Compound & Space group & Method & L* (CIELAB colour) & CIELAB a* & CIELAB b* (+ yellow, − blue) & Chroma C* \\
\hline
ZrIrZn11 & C2/m & r²SCAN & 78 & 2 & 3 & 4 \\